Computed values

* monoclinic ZrAu2AsP (P21/m, #11): r2SCAN+rVV10 heat of formation -0.59 eV per atom
* orthorhombic BaNi2Cu2Au2ZnSn2 (Imm2, #44): r²SCAN magnetization M 0.00 μ_B/atom
* rhombohedral Fe2AlMoO6 (R3, #146): r2SCAN+U V/N 10.2 Å^3/atom
* monoclinic YScTi2Fe6Al2 (Pm, #6), double counting: fixed, bands: pbesol, kelvin: 600: PBEsol+DMFT at 600 K with a fixed double counting, paramagnetic energy gap from paramagnetic DMFT 0.0 eV, correlation-induced mass enhancement calculated with DMFT 2.17, γ per formula unit (DMFT) 105.9 mJ/(mol K²), largest persistent on-site moment along one axis in the paramagnetic DMFT solution 1.03 μ_B, largest equal-time local moment along one axis in DMFT 2.08 μ_B
* tetragonal ScCo2Be2 (I4/mmm, #139): GGA-PBEsol V/N 11.6 Å^3/atom
* BaSrHf2N4 (Cmc21): r²SCAN theoretical direct gap Eg^dir 1.15 eV
* monoclinic GeReS3 (P21/c, #14): r²SCAN theoretical density 5.65 g/cm3, formation energy ΔEcp relative to the most competing phases 82 meV per atom, atomization energy per atom 4.45 eV per atom
* monoclinic Ra2LaNbO6 (C2/m, #12), spin polarization neglected: HSE heat of formation -3.04 eV per atom
* monoclinic Ti2Si2O7 (P21/c, #14): r2SCAN+U B0 158 GPa
* cubic V3MnCo4 (Im-3m, #229), (100)-oriented surface: r2SCAN+rVV10 E_surf 3.09 J/m^2
* Rb2GeO2S (C2/c): r2SCAN+rVV10 theoretical bandgap 3.55 eV
* La3Mg4Sb5O21 (C2): r2SCAN+U B0 156 GPa
* monoclinic Pd2SnRuTe6 (Pm, #6), spin polarization neglected: r2SCAN+rVV10 heat of formation -0.35 eV per atom
* orthorhombic Nb3V2Ge (Cmmm, #65): r²SCAN theoretical density 7.89 g/cm3, formation energy ΔEcp relative to the most competing phases 138 meV per atom, atomization energy per atom 5.57 eV per atom, D(EF) 0.88 per eV per atom
* orthorhombic BiMoSbSe5 (Pbam, #55): r2SCAN+rVV10 V/N 25.9 Å^3/atom
* hexagonal KCuTe (P63/mmc, #194), (11-24)-oriented surface: r2SCAN+rVV10 E_vac − E_VBM 3.70 eV